compound, symmetry, case, functional, remark, result
HfZrSTeSe2, Pm, -0.75% biaxial strain parallel to (100), rev-vdW-DF2, -, "density of states within about 0.2 eV of the Fermi level 0.161 states/eV per atom; energy relative to the unstrained cell 1.177 meV/atom; mean in-plane stress, positive in tension -0.864 GPa"
BaYMn4P4, P4/mmm, at 4.5 GPa, LDA, doubtful, volume 14.9 Å³/atom